1. splitting of the silicon model compound Si(SiH3)F2-SiH3 at the Si-Si bond by HF in water, associative attack at 1 molar etchant, with 4 more water molecules included explicitly: LC-ωPBE-D3(BJ)/SMD//B3LYP-D4 (remark: this method missed its lab check) Gibbs free energy of activation ΔG‡ at 25 °C for the greatest climb from the reactants or any previously reached minimum 83.0 kJ/mol, log10 of the pseudo-first-order Eyring rate constant per bond in s⁻¹ at 25 °C and 1 mol/L etchant -1.8
2. Al3Ta(110) slab with one Ru atom substituted at the Ta site 4.0 Å below its Al-terminated surface: r2SCAN+rVV10 on rescaled rev-vdW-DF2 geometries (remark: the same calculation in rev-vdW-DF2 missed its lab check on pure metals) substitution energy E_sub (Ru on the Ta site, elemental solid reference states) 0.10 eV
3. OH-terminated amorphous Al2O3 (7.2 OH nm⁻²), reaction O-H* + Mo(NMe2)4 → O-Mo(NMe2)3* + HNMe2 (Mo(NMe2)4 = tetrakis(dimethylamido)molybdenum) at a full inhibitor layer of acetylacetone (enol) (bound by Hacac + OH* → C5H7O2* + H2O; 3.6 per nm²), supercell area of 1.11 nm²: HSE06-D3(BJ)//r2SCAN+rVV10 (remark: not checked against measurements; a surface atom is drawn up, over an unknown barrier; an unconfirmed saddle; one patch of a glass that a learned potential made; the slab has a lower form) transition-state level, with the zero of energy at the separated reactants 2.88 eV, barrier height measured from the adsorbed state 3.57 eV, inhibitor-induced shift in transition-state energy (inhibited minus uninhibited surface, each at its best site) 3.90 eV
4. O replacing one S atom in an isolated Janus MoSSe monolayer of 2H type: dielectric-dependent range-separated hybrid r2SCAN (remark: depends on the cell's size; a charge is only barely stable; such values missed their lab check) ε(+1/0) − Ev 0.07 eV, donor ionization energy (+1/0) 2.53 eV, absolute (+1/0) transition level (vacuum level = 0) -6.27 eV
5. Ga-P bond breaking by H2O in the water-solvated Ga(OH)2(H2O)-PH2 cluster model of GaP, hydrolysis pathway, in pure water, 3 extra water molecules treated explicitly: ωB97M-V/C-PCM//B3LYP-D4 (remark: this method missed its lab check; the change with temperature is unreliable; the metal has fewer neighbors than in many solids, so may react far more easily than its film; the metal may hold too few waters; ωB97M-V's barriers on metals are below measured ones) log10 of the Eyring rate constant per bond (s⁻¹) in pure water at 80 °C 1.7, log10 of the Eyring rate constant per bond (s⁻¹) in pure water at 160 °C 2.8
6. H-adsorbed NiAl(110) (θ = 8.7 H/nm², initially adsorbate-free surface), cell area 0.92 nm²: r2SCAN+rVV10 q_Al from Bader analysis before modification, averaged over surface Al that will bond to 1 added H 1.51 e, average Bader charge on surface Al atoms with 1 added H, after surface modification 1.80 e, dbb(Al–Ni), mean over intact back bonds, before modification, surface Al bonded to 1 added H 2.508 Å, average length of the unbroken Al–Ni back bonds after surface modification, for surface Al atoms with 1 added H attached 2.467 Å
7. orthorhombic ZrSi2 (Cmcm), complex of one Zr atom on an Si site and one Si vacancy: r²SCAN (remark: not checked against measurements) E_bind (Si vacancy and Zr on Si's site, isolated defects minus complex) 0.80 eV
8. D019 MoIr3: r2SCAN+SOC (remark: not checked against measurements) ballistic-limit conductance per cross-sectional area, current crossing the (0001) plane 0.733 ×10¹⁵ S/m², ballistic-limit conductance per cross-sectional area, current crossing the (10-10) plane 0.717 ×10¹⁵ S/m², ballistic-limit conductance per cross-sectional area, current crossing the (11-20) plane 0.709 ×10¹⁵ S/m², ballistic-limit conductance per cross-sectional area, current crossing the (10-11) plane 0.806 ×10¹⁵ S/m², orientation-averaged ballistic conductance per unit area 0.765 ×10¹⁵ S/m²
9. amorphous InGaZnO4 of low density (5.53 g/cm³), Zn atom (bonded to 5 O; 3.47 Å from the defect) at interstitial H (charge -1; as H on metal; nearest metals Zn at 1.8 Å, In at 1.9 Å, Zn at 2.5 Å, Ga at 2.8 Å and In at 3.1 Å): LAK on r2SCAN geometries (remark: such values missed their lab check; a learned potential made the glass; usually not the lowest form at this charge) ⁶⁷Zn NQCC (C_Q) -14.9 MHz
10. elementary step MoCl5* → MoCl4* + Cl* on Cl-covered Mo(110) with 5.3 preadsorbed Cl atoms per nm², A = 1.12 nm²: r2SCAN+rVV10//rev-vdW-DF2 (remark: the same calculation in rev-vdW-DF2 missed its lab check on clean surfaces' barriers; the layer rearranges into a higher form than its reference, and a lower one may exist; the barrier may be too low, as DFT didn't follow the whole path) apparent activation energy relative to the gas-phase reactant -4.71 eV
11. cubic NiSi2 (Fm-3m), H interstitial: RPBE (remark: not checked against measurements; the real crystal may never be dilute in its defects) relative formation energy of H (most stable site = 0) under extreme Ni-rich conditions, at which a native defect forms at no energy cost 0.71 eV, relative formation energy of H (most stable site = 0) under extreme Si-rich conditions, at which a native defect forms at no energy cost 0.58 eV, ΔEf relative to the most stable H site (midpoint chemical potentials) 0.38 eV
12. beta-Ga2O3, Al-Si pair (Al_Ga–Si_Ga), charge +1, on the Ga site with 6 O at 1.94 to 2.07 Å and the Ga site with 4 O at 1.84 to 1.87 Å, atom: Si with 4 O at 1.65 to 1.66 Å, part of the defect: PBEsol ΔSCF on r2SCAN geometries (remark: such values missed their lab check; the frozen core may make Si's shifts 10 to 20% too large) Si 2p core-level binding energy shift relative to substitutional Si on the Ga site in charge state +1 0.00 eV
13. hydrogen interstitial (H_i) in amorphous In-Ga oxide with In:Ga = 1:1, local coordination 2 Ga, mean of 3 sites: HSE06 (remark: a learned potential made the glass; not checked against measurements; in r2SCAN it would probably ionise first at some sites) lowest saddle-point energy relative to the initial site for one H hop between metals, q = -1 0.97 eV
14. isolated slab with 8 metal-atom layers built from bulk ferroelectric Pca21 Hf0.5Zr0.5O2 in the (110) orientation, polar c axis, alternating Hf and Zr planes, 1×2 supercell, clean surfaces: r2SCAN on r2SCAN+rVV10 geometries (remark: not checked against measurements) specific surface energy (mean of both faces) 1.72 J m⁻², excess energy over the monoclinic bulk crystal (space group P21/c) 549.9 meV per cation, parent bulk phase energy with the monoclinic (P21/c) bulk set to zero 55.3 meV per cation, absolute electrostatic potential energy difference between the vacuum regions on either side of the slab 0.00 eV
15. the gas-phase dissociative ionization e⁻ + AlH(iPr) → AlH + iPr⁺ + 2 e⁻: B2GP-PLYP-D3(BJ)//ωB97X-D3(BJ) (remark: not checked against measurements) Eth (thermochemical, 0 K) 8.86 eV
16. one Sn atom on free-standing graphene with a six-atom hole (one ring) whose 6 rim atoms each carry one F, where it lands: r2SCAN+rVV10 (remark: this method missed its lab check) distance of the atom from the monolayer mid-plane 2.19 Å
17. gaseous nPrCHO, name: butanal: r2SCAN-D4//ωB97X-D3(BJ) (remark: this method's mean absolute error is over its lab check's limit) ionisation energy (vertical) 9.56 eV
18. amorphous Si3N4 with 4.3 NH2 and 4.3 NH per nm², reaction [CH3O3S]* + Hf(NMe2)4 → NMe2* + [CH3O3S]Hf(NMe2)3 (Hf(NMe2)4 = tetrakis(dimethylamido)hafnium) at a full inhibitor layer of methanesulfonic acid (bound by MeSO3H + NH2* → CH3SO3* + NH3; 3.4 per nm²), 1.16 nm² cell: r2SCAN+rVV10 (remark: an unconfirmed saddle; one patch of a glass that a learned potential made; the slab has a lower form) Bader charge on the reacting Si atom in the transition state 3.08 e, Bader charge on the reacting O atom in the transition state -1.50 e, Bader charge on the reacting Hf atom in the transition state 2.46 e, Bader charge on the reacting N atom in the transition state -1.21 e
19. hydroxylated monoclinic HfO2(-111) surface (2.3 terminal OH/nm², 2.3 bridging OH/nm²), O atom (bonded to C and Hf, and to Hf of the surface) of intact adsorbed Hf(MeCp)2Me(OMe), at a coverage of 0.76/nm²: r2SCAN on r2SCAN+rVV10 geometries ground-state Bader charge of O -1.23 e, q_Bader(O) with the core hole (hole charge included) -0.74 e, Bader electrons gained by the adsorbate upon core-hole creation (overestimates the charge transfer) 0.18
20. Al + Zr system (two neutral atoms in free space), putative electronic ground state: scalar-relativistic r2SCAN highest occupied one-electron energy level at an internuclear separation of 0.2 Å -2.80 eV, highest occupied one-electron energy level at an internuclear separation of 0.25 Å -3.84 eV, highest occupied one-electron energy level at an internuclear separation of 0.3 Å -3.79 eV, highest occupied one-electron energy level at an internuclear separation of 0.35 Å -3.30 eV, highest occupied one-electron energy level at an internuclear separation of 0.4 Å -2.87 eV, highest occupied one-electron energy level at an internuclear separation of 0.45 Å -2.36 eV
21. one platinum atom on an unsupported, defect-free monolayer of GaSe: rev-vdW-DF2 on r2SCAN+rVV10 geometries (remark: not checked against measurements) energy barrier for passing through the monolayer from its lowest-energy site 1.91 eV
22. m-phase HfO2(001) contacted on both sides by Ti3AlC(001), C atom (bonded to 6 Ti at 2.02 to 2.10 Å; 2.9 Å from the defect's centre; 2.0 Å into the electrode from the electrode's outer plane) at interstitial H (4.1 Å into the electrode from the electrode's outer plane) in a stack: r2SCAN ΔSCF (remark: atoms' shifts narrowly missed their lab check; one small model of the interface; the stack's own moments are left out) change in the same atom's C 1s binding energy on introducing the defect 0.03 eV
23. Ge, Rh substitutional, net spin moment: 0 μB for charge +1, 1 μB for charge 0: DD-r2SCAN (remark: such values missed their lab check) vertical PL energy, conduction band electron captured by the defect at q = +1 0.42 eV, vertical electron photoionization energy of the defect in charge state 0 0.56 eV, vertical emission energy for radiative hole capture at charge state 0 0.15 eV, vertical photoionization energy for hole emission from charge state +1 0.28 eV
24. cubic C (Fd-3m), W substitutional, uncharged, 2 unpaired e⁻: PBEsol (partly with r2SCAN force constants) + T-matrix and Boltzmann transport (remark: the same calculation in r2SCAN missed its lab check; leaves out scattering by the defect's spin or reorientation; from a small supercell, whose images affect the defect strongly) critical defect concentration for a 10% drop in κL at 300 K 1.2e+18 per cm³, critical defect concentration for a 50% drop in κL at 300 K 1.6e+19 per cm³